We ran r2SCAN meta-GGA on Sc4Rh2PdZn (R-3m) and found that its real part of the relative permittivity at 633 nm is -2.1 and its imaginary part of the dielectric function at 633 nm is 9.4.
When Cu3NiSe4 (P-43m) is calculated with r2SCAN meta-GGA, the average volume per atom is 19.9 Å^3/atom.